Calculated properties

Task: estimate the r²SCAN+rVV10 result for K2AgMgBr5 (Cmc21).
Answer: electron density-of-states effective mass 0.39 mₑ, effective density of states in the conduction band at 300 K 6.1e+18 cm^-3, ΔE to next CB 0.64 eV, effective mass of a hole (m*h) 5.0 mₑ, valence-band density-of-states effective mass 6.5 mₑ and effective valence band density of states (300 K) 4.2e+20 cm^-3

Task: estimate the r²SCAN result for Gd3Y5O12 (P1).
Answer: electron density-of-states effective mass 0.47 mₑ, effective density of states in the conduction band at 300 K 8e+18 cm^-3, CB1–CB2 separation within the CBM spin channel 0.40 eV, exchange splitting between the conduction band minima of the two spin channels 0.03 eV, effective mass of a hole (m*h) 6.6 mₑ and valence-band density-of-states effective mass 4.9 mₑ